Calculated properties

crystal, space group, case, theory, remark, result, expt.
tetragonal tungsten monoboride, -, "Ta_W center, x_Ta = 5%", LDA, -, a 3.103 Å; unit-cell parameter c 16.81 Å; mean dopant–neighbour distance over the 7 closest atoms 2.346 Å; ΔV/V (per-atom volumes) 0.338 %, -
germanium(II) oxide, P4/nmm, -, r2SCAN+rVV10, -, a 3.554 Å; unit-cell parameter c 4.304 Å; ρ 5.414 g/cm^3; average nearest-neighbor distance 2.054 Å; average layer spacing d_avg 4.304 Å, -
ordered PbS0.25Se0.75, P4/mmm, "(110) face, film 15.1 angstroms in thickness", PBE, -, computed minimum direct energy gap 0.716 eV, -
TiFeSb, F-43m, "(110) surface, 10.4 Å film", BLYP, -, computed VBM–CBM gap 0.0 eV, -
Ga2SSe, -, sheet, PBEsol+D3, -, computed VBM–CBM gap 1.9 eV, -
fluorite-type platinum dialuminide, Fm-3m, "(111) face, film 13.6 angstroms in thickness", PBEsol, -, E_surf 1.3 J m⁻², -
CdZn4S4Se, R3m, -, PET-MAD-S 1.6 (machine-learned potential), -, "elastic stiffness coefficient c44 23.17 GPa; Voigt-Reuss-Hill Poisson ratio ν_VRH 0.320; speed of sound (longitudinal, polycrystalline) 4.800 km s⁻¹; shear sound speed (polycrystalline) 2.469 km s⁻¹; elastic-constant Debye temperature T_D 296.9 K", -
BaPbZr2O6, P4/mmm, -, MACE-MPA-0+D3(BJ) (machine-learned potential), -, volume per atom 15 Å³ per atom, -
WZ aluminum arsenide, -, "(11-20) face, film 8.1 angstroms in thickness", RPBE, -, IP 5.3 eV, AlAs (F-43m): ionisation energy = 6 eV
Bi2Te2Se, R-3m, "two-dimensional (2D) nanosheet, 1 ML", PET-OMat-S+D3(BJ) (machine-learned potential), -, energy of cleavage 0.4 J m⁻², -
Zr2GeSiO8, I-4, "neutral Zr vacancy (site 2 of 2), 24-atom cell", PBEsol, -, cell spin magnetic moment 4 μB; largest local magnetic moment (spin contribution) 0.466 μB, -
Al2GaSrAs, P3m1, "Cd_Ga center, on 1 of 6 sublattice sites", SCAN, doubtful: it includes the strain energy of another functional's geometry, substitutional energy 1.1 eV, -